Calculated properties

1. HfZrO4 (space group Pc), Al on Hf's site, net spin 1 μB at charge 0 and 0 μB at charge -1: DD-r2SCAN (remark: the same atoms are lower as another defect; such values missed their lab check) luminescence band width at 0 K for capture of an electron by the defect with charge 0 0.58 eV
2. sinoite (Si2N2O), Fe_Si, net spin 5 μB at charge -1 and 4 μB at charge -2: r2SCAN (remark: such values missed their lab check) spectral width of the emission at T = 0 K (h⁺ capture, initial q = -2) 0.54 eV
3. argutite (GeO2), Fe_Ge, net spin 3 μB at charge +1 and 2 μB at charge 0: DD-r2SCAN (remark: such values missed their lab check) luminescence band width at 0 K for capture of an electron by the defect with charge +1 0.51 eV
4. zinc-blende GaAs (space group F-43m), Pd on Ga's site, net spin 2 μB at charge +1 and 3 μB at charge 0: HISS (remark: the spin is unsure; such values missed their lab check) luminescence band width at 0 K for capture of an electron by the defect with charge +1 0.10 eV
5. GaN (gallium nitride), Al_Ga-Fe_Ga complex, net spin 5 μB at charge 0 and 4 μB at charge -1: DD-r2SCAN (remark: such values missed their lab check) spectral width of the emission at T = 0 K (h⁺ capture, initial q = -1) 0.48 eV
6. baddeleyite-type HfO2, V_Hf-V_O complex, on the O site with 3 Hf neighbours at a mean 2.08 Å, net spin 0 μB at charge -2 and 1 μB at charge -3, in a metastable form at charge -2: r2SCAN (remark: the host also self-traps holes; such values missed their lab check) spectral width of the emission at T = 0 K (h⁺ capture, initial q = -3) 0.50 eV
7. 4H-SiC, Mg_Si-Si_C complex, on the hexagonal site of Si and the quasi-cubic site of C, net spin 1 μB at charge +1 and 0 μB at charge 0, in a metastable form at charge 0: HSE06 (remark: it has rearranged away from the named sites; one charge is never the lowest (negative U); such values missed their lab check) luminescence band width at 0 K for capture of an electron by the defect with charge +1 0.38 eV
8. diamond cubic Si (space group Fd-3m), Al on Si's site next to interstitial Si, net spin 1 μB at charge +2 and 0 μB at charge +1: DD-r2SCAN (remark: it has rearranged away from the named sites; such values missed their lab check) luminescence band width at 0 K for capture of an electron by the defect with charge +2 0.04 eV, spectral width of the emission at T = 0 K (h⁺ capture, initial q = +1) 0.04 eV
9. beta-Si3N4, Ti_Si-H_i complex, net spin 0 μB at charge +1 and 1 μB at charge 0, in a metastable form at charge 0: DD-r2SCAN (remark: such values missed their lab check) luminescence band width at 0 K for capture of an electron by the defect with charge +1 0.62 eV, spectral width of the emission at T = 0 K (h⁺ capture, initial q = 0) 0.62 eV
10. AlN (aluminum nitride), Ga_Al-V_N complex, net spin 1 μB at charge +2 and 0 μB at charge +1: HISS (remark: such values missed their lab check) luminescence band width at 0 K for capture of an electron by the defect with charge +2 0.54 eV
11. α-Al2O3 (space group R-3c), C_O-V_O complex, net spin 0 μB at charge 0 and 1 μB at charge -1: DD-r2SCAN (remark: a lower electronic state was found; such values missed their lab check) luminescence band width at 0 K for capture of an electron by the defect with charge 0 0.73 eV, spectral width of the emission at T = 0 K (h⁺ capture, initial q = -1) 0.70 eV
12. monoclinic ZrO2, As_O, on the O site with 4 Zr neighbours at a mean 2.21 Å, net spin 1 μB at charge +4 and 0 μB at charge +3: r2SCAN (remark: it has rearranged away from the named sites; one charge is never the lowest (negative U); such values missed their lab check) luminescence band width at 0 K for capture of an electron by the defect with charge +4 0.49 eV